Calculated properties

Formula & Symmetry & Case & Functional & Remark & Result \\
\hline
amorphous indium-gallium oxide (1:2 In:Ga) & - & In atom (with a share of the trapped electrons; neighbours O at 2.11, 2.22, 2.31 and 2.45 Å; nearest metal Ga at 2.69 Å; 3.39 Å from the defect) at interstitial H (charge -1; as a hydroxyl; nearest metals Ga at 2.4 Å, Ga at 2.5 Å, Ga at 2.7 Å, Ga at 2.8 Å and In at 3.2 Å) & LAK on r2SCAN geometries & such values missed their lab check, which had only other elements; a learned potential made the glass; it may ionize in a larger cell; metals trap two of the electrons, and in HSE06 such forms are almost never as stable as charge +1 & ¹¹⁵In NQCC (C_Q) -437 MHz; asymmetry ηQ of the quadrupole coupling tensor 0.15 \\
a-InGaZnO (In:Ga:Zn = 1:4:1) & - & O atom (bonded to 1 In, 1 Ga and 1 Zn; 2.89 Å from the defect) at an O vacancy (charge 0; the missing O was bonded to 2 Ga and 1 Zn; nearest metals Zn at 1.3 Å, Ga at 1.5 Å, Ga at 2.9 Å, Ga at 3.2 Å and Ga at 3.3 Å) & LAK on r2SCAN geometries & such values missed their lab check; a learned potential made the glass & ¹⁷O C_Q 4.65 MHz \\
clean (010) face of orthorhombic NiSi (Pnma, shortest axis b) & - & surface Ni atom (bonded to 4 Si, and to N of the adsorbate; 0.4 Å above the adsorbate-free surface's top heavy atom) beside intact adsorbed Hf(NEtMe)4, coverage 0.44 × 10¹⁴ cm⁻² & PBEsol ΔSCF on r2SCAN+rVV10 geometries & its lab check passed, but had no case like this; the thin slab distorts; the surface is metastable, as it has a lower form; its calibration, in a metal, may not carry over & BE(Ni 2p3/2) relative to the Fermi edge with single-line experimental calibration 853.06 eV \\
a-InGaZnO (In:Ga:Zn = 1:2:1) & - & O atom (bonded to 1 In, 1 Ga and 1 Zn at 1.88 to 2.15 Å), quenched structure 7, no defects & r2SCAN with semicore states & such values missed their lab check; a learned potential made the glass; the sign means little, as η is near 1 & ¹⁷O C_Q 3.91 MHz \\
SiH2Cl2* → SiHCl2* + H* on Cl-precovered, Si-terminated NbSi2(10-12) (9.1 Cl/nm²) & - & periodic surface cell of 1.53 square nanometres & rev-vdW-DF2 & this method missed its lab check on clean surfaces' barriers; the layer has a lower arrangement that the search missed; the surface itself rearranges; counts from the reactant's rearranged layer; the top may be too high, as its layer is in a higher form than the reactant's; the search may have missed a lower arrangement of the layer; may include a further rebuilding of the surface; the barrier may be far too high, as the top wasn't joined to the reactant; any barrier to entering the layer is left out; no saddle, as the path falls straight to the products & maximum energy along the proposed reaction path, relative to the gas-phase reactant 0.98 eV \\
Mn substituting for Si at the Σ3 (112)[1-10] symmetric tilt grain boundary in fluorite CoSi2 & - & 2.89 solute atoms per nm² & PBEsol + Landauer transport & the same calculation in r2SCAN missed its lab check on pure metals' clean boundaries; what a magnetic solute adds depends strongly on the functional; may not be converged & increase in resistance-area product over the clean boundary 0.4 fΩ m²; AR 2.01 fΩ m²; average reflection probability R 62.1 %; specific Landauer conductance (per unit area) 0.3097 ×10¹⁵ S/m² \\
polar Pca2₁ HfO2 with cation-site fractions of 6.25% La and 6.25% Ta & - & (001) film, in-plane biaxial strain +2%, a single quasi-random Hf28La2Ta2O64 configuration, best (lowest) unconstrained path found for reversing P in 32 f.u. & HSE06 on r2SCAN+rVV10 geometries & not checked against measurements; the path passes a structure below both polar states & polarization reversal barrier 0.4 meV per formula unit \\
ABC-type thermal ALD of Ru on Ru(0001) (A = Ru(CO)5, B = O3, C = H2) & - & doses: 10 Pa for 2 s then 100 Pa for 10 s then 100 Pa for 10 s, with 5 s purges & a mean-field microkinetic model on r2SCAN+rVV10//rev-vdW-DF2 (worse than guessing on published processes) & this model missed its lab check; the model has no sink for the precursor's carbon, so any that stays limits growth & minimum ALD-window substrate temperature (50–400 °C scanned) 100 °C \\
a-InGaZnO (In:Ga:Zn = 1:3:2) & - & O atom (bonded to 2 In and 2 Ga; 3.88 Å from the defect) at an O vacancy with one H 2.5 Å away (charge -1; as H on metal; the missing O was bonded to 2 In, 1 Ga and 1 Zn; the metals nearest to the vacant site are In at 1.8 Å, In at 1.9 Å, Ga at 2.3 Å, Zn at 2.5 Å and Zn at 3.7 Å) & DFT-r2SCAN & not checked against measurements; a learned potential made the glass; metals trap two of the electrons, and in HSE06 such forms are almost never as stable as charge +1; without the cell's charged background, about 0.2 eV higher per unit of positive charge; with the core hole its sign may differ & initial-state O 1s core-level shift (CLS) from the mean O binding energy in the defect-free film 0.08 eV; O 1s BE shift (initial state only, same atom, defective minus pristine) -0.34 eV \\
H2* dissociation to 2 H* on acac/Mo(321) at 2.4 acac/nm² & - & 1.67 nm² cell, acac: acetylacetonate & harmonic transition-state theory on r2SCAN+rVV10//rev-vdW-DF2 & the same calculation in rev-vdW-DF2 missed its lab check on clean surfaces' barriers; it may split as it lands & log10(k1/s⁻¹), forward step, T = 200 °C 13.0; log10(k1/s⁻¹), forward step, T = 300 °C 13.1; log10(k1/s⁻¹), forward step, T = 400 °C 13.1 \\
hydroxylated bixbyite In2O3(111) surface with 3.4 bridging OH groups per nm² & - & surface In atom (bonded to 5 O, and to O of the adsorbate; 1.4 Å below the adsorbate-free surface's top heavy atom; one of 2 alike) beside the adsorbed product of the step O-H* + Ti(OiPr)4 → O-Ti(OiPr)3* + iPrOH, coverage 0.56 × 10¹⁴ cm⁻² & HSE06 ΔSCF on r2SCAN+rVV10 geometries & its lab check passed, but had no case like this; its calibration, in a metal, may not carry over; the product may have lower forms & In 3d5/2 BE (vs. E_vac of the adsorbate-free surface, one-point calibration to experiment) 448.44 eV \\
wurtzite zinc oxide & - & Re-on-Zn substitution, spin magnetic moments of 1 and 2 μB in charge states +4 and +3, respectively & DFT-HSE06 & an unsure charge correction; such energies were too low in their lab check & vertical emission energy for recombination of a conduction band electron with the defect in charge state +4 1.42 eV; vertical absorption energy for exciting a valence band electron to the defect at charge +4 1.13 eV \\
2H-MoSe2 (P63/mmc) containing 2.0×10²¹ cm⁻³ substitutional S_Se defects (6.25% of Se sites) & - & layered bulk, neutral dopants in a periodic supercell, undoped r2SCAN+rVV10 lattice parameters, without SOC & TASK on r2SCAN+rVV10 geometries & not checked against measurements & impurity scattering potential for electrons (rms matrix element times cell volume) at q = 1.10 Å⁻¹ and 0.03 eV from the conduction band edge 5 eV Å³ \\
isolated Co adatom on Al(111) with 25% Pt in the top layer & - & - & r2SCAN+rVV10 & not checked against measurements; a lower site may have been missed; the adatom is metastable, as it's lower once it enters or rearranges the surface; it may sink or react before it hops; functionals disagree on its spin; the added element's arrangement is assumed & surface exchange barrier 0.038 eV \\
3C-SiC (F-43m) with Ti on 3.12% of the C sites (1.5×10²¹ cm⁻³) & - & periodic array of neutral dopants, at the undoped r2SCAN lattice, site symmetry 3m, no spin-orbit coupling & DFT-r2SCAN & not checked against measurements & mean energy of the Ti d level in the conduction band relative to the VBM 3.20 eV; lower edge of the resonant Ti d level in the CB with respect to the VBM 2.51 eV; E_max(Ti d level in CB) − Ev 4.33 eV; occupied fraction of the conduction-band titanium d level 0.0 %; Ti-projected weight of the Ti d resonance in the conduction band 42 % \\
clean rutile GeO2(110) & - & ordered monolayer of the carboxylic acid C9H18O2 (R-COOH → RCOO* + H*, R = octyl, H* on a surface anion), 4.2 molecules/nm², 3 per cell & BEEF-vdW on rev-vdW-DF2 geometries & not checked against measurements; sensitive to the slab's thickness; protons moved, so the layer isn't quite the equation's product & ΔE_rxn per molecule (vs uncoated surface + gas, negative if favourable) -1.62 eV \\
silyl-transfer reaction ReCl5 + SiH2Cl2 → Re(SiHCl2)Cl4 + HCl in the gas phase & - & - & ωB97M-V on a saddle from the learned potential OrbMol-v2 & not checked against measurements; DFT didn't confirm this saddle; strong spin-orbit coupling is left out & transition-state electronic energy relative to the separated reactants, triplet path 109.2 kJ/mol \\
H/4H-SiC(0001) at a coverage of one H on every surface Si site & - & etch step (*C)Si(OH)3 + H2O(g) + H2O(g) → *CH + H2O(g) + Si(OH)4(g) (H2O breaking the last Si-C back bond, with a second H2O as the proton's relay; once the site has reacted with 2 H2O), lateral cell size: 0.98 nm² & HSE06-D3(BJ)//r2SCAN+rVV10 & not checked against measurements; may include the relief of strain in an etched pit; on the hexagonally stacked one of this polytype's two terraces; other bonds change too & reaction energy from separated reactants to separated products -2.64 eV; reaction energy before product desorption (relative to isolated reactants) -3.60 eV; energy change on desorption of both gaseous product molecules 0.96 eV \\
amorphous gallium-zinc oxide (2:1 Ga:Zn) & - & O atom (bonded to 2 Ga and 1 Zn; 2.75 Å from the defect) at an O vacancy holding two H (charge 0; as two H on metals; the missing O was bonded to 2 Ga and 1 Zn; nearest metals Ga at 1.7 Å, Ga at 1.9 Å, Zn at 2.0 Å, Zn at 3.0 Å and Ga at 3.1 Å) & DFT-r2SCAN & not checked against measurements; a learned potential made the glass; with the core hole its sign may differ & initial-state O 1s core-level shift (CLS) from the mean O binding energy in the defect-free film -0.03 eV; O 1s BE shift (initial state only, same atom, defective minus pristine) 0.07 eV \\
amorphous InGaZnO4 with 6.9 OH groups/nm² & - & C atom (in C12H33N4Zr; bonded to 3 H and C; one of 4 alike) of reacted Zr(NEtMe)4 (turned into C12H33N4Zr (with H from the slab, on Ga and O)), coverage 0.43 × 10¹⁴ cm⁻² & r2SCAN ΔSCF on r2SCAN+rVV10 geometries & not checked against measurements; one small patch, and a learned potential made the glass; the surface is metastable, as it has a lower form; other products may be lower & C 1s BE shift relative to C bonded to 3 H and C in isolated gas-phase TEMAZ -0.53 eV; initial-state part of the C 1s shift (relative to C bonded to 3 H and C in gaseous Zr(NEtMe)4) 0.17 eV; final-state (screening) part of the C 1s shift (relative to C bonded to 3 H and C in gaseous Zr(NEtMe)4) -0.70 eV \\
near-interfacial H_i defect in the SiO2-on-4H-SiC(11-20) structure & - & interface 1, site 1.5 Å inside 4H-SiC, bonding (1C, 1Si) at +1 and 2Si at -1 & DFT-HSE06 & one site in one model; a metastable level; this method missed its lab check; includes rebonding & E_opt(+1 → 0) above EV of 4H-SiC 3.13 eV; Franck-Condon relaxation energy in charge state 0 after the vertical transition from +1 1.01 eV; E_opt(0 → +1) above EV of 4H-SiC 0.94 eV; Franck-Condon relaxation energy in charge state +1 after the vertical transition from 0 1.18 eV; offset ΔQ of the potential energy minima in the configuration coordinate diagram, +1/0 2.7 amu^½ Å \\
m-hafnium oxide & - & Ba-W pair (Ba_Hf–W_Hf), charge +1, spin 1/2, about C1 symmetry, nucleus: O with 1 O at 2.03 Å and 4 Hf at 2.15 to 2.79 Å, with the most spin & r2SCAN on HSE06 geometries & a lower, rearranged state exists & ¹⁷O quadrupolar coupling constant CQ -7.01 MHz; spin density integrated over the atom's Voronoi cell 0.523 electrons \\
reaction Cu(dmap)2(g) → Cu(s) + Hdmap(g) + CH3N(CH3)CH2C(CH3)O(g) & - & Hdmap: 1-dimethylamino-2-propanol, dmap: 1-dimethylamino-2-propoxide & RPBE//rev-vdW-DF2 & this method missed its lab check, putting depositions too far uphill & reaction energy without zero-point or thermal corrections -1.09 eV; Gibbs reaction energy at 200 °C, all gases at 1 bar each -2.20 eV; Gibbs reaction energy at 300 °C, all gases at 1 bar each -2.42 eV; Gibbs reaction energy at 400 °C, all gases at 1 bar each -2.64 eV \\
CaNiIn4 & Cmcm & - & RPBE & not checked against measurements & a-axis Drude plasma energy squared 30.0 eV²; b-axis Drude plasma energy squared 17.8 eV²; (ħω_p,c)² 21.8 eV² \\